Computed values

o-HfO2 (Pca2_1), Ni(i) defect, under the most favourable growth conditions for the dopant, Δμ_Ni = 0 eV relative to the elemental phase | r2SCAN with HSE06 band edges (remark: a lower state may be missing; an unsure finite-size correction; not checked against measurements) | defect formation energy at the valence band maximum (q = +4): -4.19 eV
In4AsP3 (P-43m), B on P's site, an ordered alloy, with the pure elements as reservoirs | HSE (remark: not converged with the cell's size; not checked against measurements) | defect formation energy at the valence band maximum (q = 0): 4.07 eV
zinc-blende GaSb (F-43m), Hf(Ga) defect, optimal growth conditions for doping, Hf at -1.19 eV and Ga at -0.19 eV on a chemical-potential scale where the pure elements are 0 | r2SCAN+rVV10 with HSE06 band edges (remark: an unsure finite-size correction; not checked against measurements) | defect formation energy at the valence band maximum (q = +1): 2.03 eV | defect formation energy at the valence band maximum (q = 0): 2.77 eV | defect formation energy at the valence band maximum (q = -1): 3.60 eV | defect formation energy at the valence band maximum (q = -3): 5.94 eV | defect formation energy at mid-gap: 2.47 eV
rutile SnO2 (P42/mnm), K on Sn's site, in the growth that favours it most, with chemical potentials relative to the elements of -2.36 eV for K and -3.41 eV for Sn | r2SCAN with HSE06 band edges + a polaron self-interaction correction (remark: not checked against measurements) | defect formation energy at the valence band maximum (q = -2): 11.30 eV | defect formation energy at mid-gap: 8.45 eV
zinc-blende GeSi, Ca(Ge) defect, chemical potentials referenced to the elemental phases | HSE (remark: not checked against measurements) | defect formation energy at the valence band maximum (q = -2): 4.20 eV
cubic GaAs, Sr(Ga) defect, optimal growth conditions for doping, Sr at -2.41 eV and Ga at -0.72 eV on a chemical-potential scale where the pure elements are 0 | r2SCAN with HSE06 band edges (remark: not converged with the cell's size; not checked against measurements) | defect formation energy at the valence band maximum (q = +1): 2.95 eV | defect formation energy at the valence band maximum (q = -1): 3.46 eV | defect formation energy at mid-gap: 2.79 eV
w-AlN, Ta(i) defect, chemical potentials referenced to the elemental phases | HSE (remark: a lower state may be missing; a hybrid suits this metal reservoir poorly; not checked against measurements) | defect formation energy at the valence band maximum (q = -1): 16.78 eV
3C-SiC (F-43m), Sc(Si) defect, optimal growth conditions for doping, Sc at -1.22 eV and Si at -0.53 eV on a chemical-potential scale where the pure elements are 0 | r2SCAN with HSE06 band edges (remark: not checked against measurements) | defect formation energy at the valence band maximum (q = -1): 4.44 eV | defect formation energy at mid-gap: 3.32 eV
rutile MgF2 (P42/mnm), Sb on Mg's site, in the growth that favours it most, with chemical potentials relative to the elements of 0 eV for Sb and -4.9 eV for Mg | r2SCAN with HSE06 band edges (remark: not checked against measurements) | defect formation energy at the valence band maximum (q = +1): -3.14 eV | defect formation energy at the valence band maximum (q = 0): 3.58 eV | defect formation energy at the valence band maximum (q = -1): 11.48 eV | defect formation energy at the valence band maximum (q = -2): 20.04 eV | defect formation energy at mid-gap: 1.59 eV
wurtzite CdS, Ni(Cd) defect, optimal growth conditions for doping, Ni at -0.13 eV and Cd at -0.65 eV on a chemical-potential scale where the pure elements are 0 | r2SCAN+rVV10 with HSE06 band edges (remark: not checked against measurements) | defect formation energy at the valence band maximum (q = +2): 1.07 eV | defect formation energy at the valence band maximum (q = +1): 0.27 eV | defect formation energy at the valence band maximum (q = 0): 0.73 eV | defect formation energy at the valence band maximum (q = -1): 2.89 eV | defect formation energy at mid-gap: 0.73 eV
As2Se3 (C2/m), Cu on As's site, on the 4i site with 6 Se neighbours at a mean 2.68 Å, in the growth that favours it most, with chemical potentials relative to the elements of -0.33 eV for Cu and -0.22 eV for As | r2SCAN+rVV10 with HSE06 band edges (remark: a lower state may be missing; not checked against measurements) | defect formation energy at the valence band maximum (q = -3): 2.87 eV | defect formation energy at the valence band maximum (q = -4): 3.50 eV
CuAu-I AlGaAs2, Cu(Ga) defect, ordered alloy, under the most favorable growth conditions for the defect, Δμ_Cu = 0 eV and Δμ_Ga = -0.9 eV relative to the elemental phases | r2SCAN with HSE06 band edges (remark: not checked against measurements) | defect formation energy at the valence band maximum (q = 0): 1.65 eV | defect formation energy at the valence band maximum (q = -1): 1.91 eV | defect formation energy at the valence band maximum (q = -2): 2.80 eV | defect formation energy at mid-gap: 0.95 eV
hexagonal BN, Mn(i) defect, under the most favourable growth conditions for the dopant, Δμ_Mn = -0.1 eV relative to the elemental phase | r2SCAN+rVV10 with HSE06 band edges (remark: a lower state may be missing; an unsure finite-size correction; not checked against measurements) | defect formation energy at the valence band maximum (q = +2): -1.09 eV
tetragonal TiPbO3 (P4mm), Mg(Pb) defect, optimal growth conditions for doping, Mg at -5.08 eV and Pb at -1.59 eV on a chemical-potential scale where the pure elements are 0 | r2SCAN with HSE06 band edges (remark: not checked against measurements) | defect formation energy at the valence band maximum (q = 0): 1.20 eV | defect formation energy at mid-gap: 1.20 eV
2H-WSe2, Co(i) defect, under the most favourable growth conditions for the dopant, Δμ_Co = 0 eV relative to the elemental phase | r2SCAN+rVV10 with HSE06 band edges (remark: a lower state may be missing; not checked against measurements) | defect formation energy at the valence band maximum (q = +2): 1.47 eV | defect formation energy at the valence band maximum (q = +1): 1.34 eV | defect formation energy at the valence band maximum (q = 0): 2.14 eV | defect formation energy at the valence band maximum (q = -1): 3.09 eV | defect formation energy at mid-gap: 2.09 eV
InAl7N8 (Cm), interstitial Cl, an ordered alloy, with chemical potentials relative to the elements of -1.95 eV for Cl | r2SCAN with HSE06 band edges (remark: a lower state may be missing; not converged with the cell's size; not checked against measurements) | defect formation energy at the valence band maximum (q = +1): 4.78 eV | defect formation energy at the valence band maximum (q = 0): 7.80 eV | defect formation energy at the valence band maximum (q = -1): 11.13 eV | defect formation energy at mid-gap: 7.04 eV
YAG (Al5Y3O12) (Ia-3d), La(Y) defect, optimal growth conditions for doping, La at -8.14 eV and Y at -8.43 eV on a chemical-potential scale where the pure elements are 0 | r2SCAN with HSE06 band edges (remark: not checked against measurements) | defect formation energy at the valence band maximum (q = 0): 0.67 eV | defect formation energy at mid-gap: 0.67 eV
zinc-blende InAs (F-43m), Si on In's site, in the growth that favours it most, with chemical potentials relative to the elements of -0.14 eV for Si and -0.64 eV for In | r2SCAN+rVV10 with HSE06 band edges (remark: not checked against measurements) | defect formation energy at the valence band maximum (q = +1): -0.13 eV | defect formation energy at mid-gap: 0.08 eV
ferroelectric NbLiO3 (R3c), N(O) defect, optimal growth conditions for doping, N at -1.03 eV and O at -3.54 eV on a chemical-potential scale where the pure elements are 0 | r2SCAN with HSE06 band edges (remark: not checked against measurements) | defect formation energy at the valence band maximum (q = +4): -6.19 eV | defect formation energy at the valence band maximum (q = +3): -3.87 eV | defect formation energy at the valence band maximum (q = +2): -1.75 eV | defect formation energy at the valence band maximum (q = +1): 0.87 eV | defect formation energy at the valence band maximum (q = 0): 2.88 eV | defect formation energy at the valence band maximum (q = -1): 4.90 eV
rhombohedral MoS2, Sn(Mo) defect, optimal growth conditions for doping, Sn at -0.52 eV and Mo at -1.93 eV on a chemical-potential scale where the pure elements are 0 | r2SCAN+rVV10 with HSE06 band edges (remark: not checked against measurements) | defect formation energy at the valence band maximum (q = +1): 4.08 eV | defect formation energy at the valence band maximum (q = 0): 3.97 eV | defect formation energy at the valence band maximum (q = -1): 4.33 eV | defect formation energy at the valence band maximum (q = -2): 5.25 eV | defect formation energy at mid-gap: 3.62 eV
ferroelectric TaLiO3 (R3c), Sb(Ta) defect, optimal growth conditions for doping, Sb at -3.04 eV and Ta at -8.51 eV on a chemical-potential scale where the pure elements are 0 | r2SCAN with HSE06 band edges + a polaron self-interaction correction (remark: not checked against measurements) | defect formation energy at the valence band maximum (q = +1): -0.85 eV
diamond-cubic Ge (Fd-3m), Si on Ge's site, in the growth that favours it most, with chemical potentials relative to the elements of 0 eV for Si and 0 eV for Ge | r2SCAN with HSE06 band edges (remark: an unsure finite-size correction; not checked against measurements) | defect formation energy at the valence band maximum (q = 0): 0.04 eV | defect formation energy at mid-gap: 0.04 eV
TiZrPb2O6 (R3m), C(O) defect, 9b lattice site, coordination shell of 1 zirconium, 1 titanium and 1 lead atoms, mean distance 2.19 Å, atoms exchanged with pure elemental reservoirs | HSE (remark: not checked against measurements) | defect formation energy at the valence band maximum (q = +4): -2.29 eV | defect formation energy at the valence band maximum (q = -2): 11.68 eV
tausonite (TiSrO3), Cl(i) defect, under the most favourable growth conditions for the dopant, Δμ_Cl = -1.2 eV relative to the elemental phase | r2SCAN with HSE06 band edges (remark: a lower state may be missing; not checked against measurements) | defect formation energy at the valence band maximum (q = 0): 5.64 eV
AlSb (F-43m), Sn(Al) defect, optimal growth conditions for doping, Sn at -0.01 eV and Al at -0.48 eV on a chemical-potential scale where the pure elements are 0 | r2SCAN+rVV10 with HSE06 band edges (remark: not checked against measurements) | defect formation energy at the valence band maximum (q = +1): -0.48 eV | defect formation energy at the valence band maximum (q = -1): 2.62 eV | defect formation energy at mid-gap: 0.40 eV
FeSi-type RuSi, As(i) defect, chemical potentials referenced to the elemental phases | HSE (remark: an unsure finite-size correction; a lower state may be missing; the guest may have taken a host atom's site; not checked against measurements) | defect formation energy at the valence band maximum (q = 0): 7.09 eV
B-Ta2O5 (C2/c), P on Ta's site, in the growth that favours it most, with chemical potentials relative to the elements of -6.45 eV for P and -8.07 eV for Ta | r2SCAN with HSE06 band edges (remark: not checked against measurements) | defect formation energy at the valence band maximum (q = 0): 2.48 eV | defect formation energy at the valence band maximum (q = -1): 7.14 eV | defect formation energy at the valence band maximum (q = -2): 10.83 eV | defect formation energy at mid-gap: 2.48 eV
α-GaN, W(Ga) defect, optimal growth conditions for doping, W at 0 eV and Ga at -0.27 eV on a chemical-potential scale where the pure elements are 0 | r2SCAN with HSE06 band edges (remark: not checked against measurements) | defect formation energy at the valence band maximum (q = +2): -1.34 eV | defect formation energy at the valence band maximum (q = +1): 0.59 eV | defect formation energy at mid-gap: 1.87 eV
zinc-blende BP (F-43m), N(P) defect, optimal growth conditions for doping, N at -1.78 eV and P at 0 eV on a chemical-potential scale where the pure elements are 0 | r2SCAN with HSE06 band edges (remark: not checked against measurements) | defect formation energy at the valence band maximum (q = 0): 3.20 eV | defect formation energy at mid-gap: 3.20 eV
t-ZrO2, Ni(Zr) defect, optimal growth conditions for doping, Ni at -1.31 eV and Zr at -8.96 eV on a chemical-potential scale where the pure elements are 0 | r2SCAN with HSE06 band edges (remark: an unsure finite-size correction; not checked against measurements) | defect formation energy at the valence band maximum (q = +6): -4.97 eV
bixbyite Dy2O3, N(O) defect, for atomic reservoirs at Δμ(N) = 0 eV and Δμ(O) = 0 eV, zero being the pure element | r2SCAN with HSE06 band edges (remark: the guest's 4f shell is frozen; not checked against measurements) | defect formation energy at the valence band maximum (q = +3): 1.33 eV | defect formation energy at the valence band maximum (q = +2): 2.46 eV | defect formation energy at the valence band maximum (q = +1): 4.21 eV | defect formation energy at the valence band maximum (q = 0): 5.66 eV | defect formation energy at the valence band maximum (q = -1): 8.11 eV | defect formation energy at mid-gap: 5.38 eV
Al7ScN8 (Cm), Co(Al) defect, ordered alloy structure, 2a position with 4 bonds to N averaging 1.91 Å in the host, growth conditions minimizing the defect formation energy, μ − μ(element) = 0 eV for Co and -2.23 eV for Al | r2SCAN with HSE06 band edges (remark: the host itself is unstable; the chemical potentials are unsure; the defect may not keep this charge in a larger cell; an unsure finite-size correction; not checked against measurements) | defect formation energy at the valence band maximum (q = +4): 1.30 eV | defect formation energy at the valence band maximum (q = +3): 0.56 eV